We ran r²SCAN+rVV10 shifted to the HSE06 gap on C7H13ClOPdS in P-1 and found that its RI (long-wavelength limit) is 1.84, its high-frequency dielectric constant ε∞ is 3.38, its 589 nm refractive index is 1.89, its Δn(λ → ∞) is 0.165, its optical birefringence at 589 nm is 0.202 and its Abbe number is 21.
We ran r²SCAN+rVV10 shifted to the HSE06 gap on K4BiH in Cmcm and found that its RI (long-wavelength limit) is 2.50, its high-frequency dielectric constant ε∞ is 6.23, its 589 nm refractive index is 2.84, its Δn(λ → ∞) is 0.094, its optical birefringence at 589 nm is 0.156 and its absorption threshold for vertical transitions at α = 1 μm⁻¹ is 1.58 eV.
We ran r²SCAN shifted to the HSE06 gap + SOC on ordered WSe0.5S1.5 in P-6m2 and found that its RI (long-wavelength limit) is 3.37, its high-frequency dielectric constant ε∞ is 11.3, its 589 nm refractive index is 4.00, its Δn(λ → ∞) is 0.718, its optical birefringence at 589 nm is 1.282 and its absorption threshold for vertical transitions at α = 1 μm⁻¹ is 1.86 eV.
We ran r²SCAN shifted to the HSE06 gap on CsHgInF6 in Imma and found that its RI (long-wavelength limit) is 1.52, its high-frequency dielectric constant ε∞ is 2.30, its 589 nm refractive index is 1.53, its Δn(λ → ∞) is 0.011, its optical birefringence at 589 nm is 0.013 and its Abbe number is 51.